DFT results

Q: What does r2SCAN+U give for NiNb2O6 [P42/mnm]?
A: The formation energy is -2.62 eV/atom.

Task: estimate the r²SCAN result for ZrBi2CaS6 [C2, No. 5].
Answer: formation energy -1.22 eV/atom

Task: estimate the r²SCAN result for the (010) surface of SiNCl [Pca21].
Answer: surface energy 0.03 J/m2

Task: estimate the r²SCAN result for Y3O4 [C2/m, No. 12].
Answer: volume 15.0 Å³/atom